formula & symmetry & functional & remark & result \\
\hline
Fm-3m KF(100) on P-31m SrSb2O6(10-12) & - & r²SCAN+rVV10 & - & work of separation 0.595 J m-2; d$_{min}$ (film–substrate) 2.15 angstrom; interface dipole potential step ΔV -2.45 eV \\
Fe(110)/LaAlO$_3$(10−14) stack & - & r²SCAN+rVV10 & - & equilibrium interfacial distance d$_0$ 1.56 angstrom \\
Re(0001) (P6$_3$/mmc)/CuInSe$_2$(101) (I-42d) stack & - & r²SCAN+rVV10 with HSE06 band edges & this method failed a lab check: a barrier's change between two metals on one substrate & barrier height Φ$_{Bn}$ 0.137 eV; barrier height Φ$_{Bp}$ 0.605 eV \\
Fm-3m KI(110) on I-42d CuGaTe2(110) & - & r²SCAN+rVV10 & - & work of separation 0.240 J m-2; d$_{min}$ (film–substrate) 2.76 angstrom; interface dipole potential step ΔV -0.994 eV \\
SrMg$_2$Sb$_2$(0001) (P-3m1) on BaS$_3$(100) (P-42$_1$m) & - & r²SCAN+rVV10 & - & work of separation 0.877 J m-2; d$_{min}$ (film–substrate) 2.44 angstrom; interface dipole potential step ΔV -0.497 eV \\
Ti$_2$O$_3$(0001) (R-3c)/CdSe(111)A (F-43m) stack & - & r²SCAN+rVV10 with HSE06 band edges & this method failed a lab check: a barrier's change between two metals on one substrate & barrier height Φ$_{Bn}$ -0.418 eV; barrier height Φ$_{Bp}$ 1.81 eV \\
R3m GeTe(11-20) on Fm-3m SrO(100) & - & r²SCAN+rVV10 & - & work of separation 0.363 J m-2; d$_{min}$ (film–substrate) 3.47 angstrom; interface dipole potential step ΔV 0.661 eV \\
two-layer SnI$_4$O$_{12}$ slab & - & r²SCAN+rVV10 & - & work of separation 0.683 J m-2; shear stiffness 49.6 GPa/nm; interlayer gap d$_{gap}$ (nucleus to nucleus) 1.04 angstrom \\
Cc Cu2GeS3(010) on P2/c InTaO4(110) & - & r²SCAN+rVV10 with HSE06 band edges & - & valence band step from InTaO$_4$ to Cu$_2$GeS$_3$ 3.01 eV; conduction band step from InTaO$_4$ to Cu$_2$GeS$_3$ -1.12 eV \\
monoclinic Sc$_3$SiTe$_2$ & C2/m & r²SCAN+rVV10 & - & cell volume per atom 23.6 Å³/atom \\
Fm-3m Pd(111) on P-3m1 CaZn2P2(0001) & - & r²SCAN+rVV10 & - & d$_{min}$ (film–substrate) 2.41 angstrom; interface dipole potential step ΔV 1.25 eV \\
FePt(100) (P4/mmm)/NaAlF$_4$(010) (Cmcm) stack & - & r²SCAN+rVV10 with HSE06 band edges & this method failed a lab check: a barrier's change between two metals on one substrate & barrier height Φ$_{Bn}$ 1.81 eV; barrier height Φ$_{Bp}$ 7.48 eV \\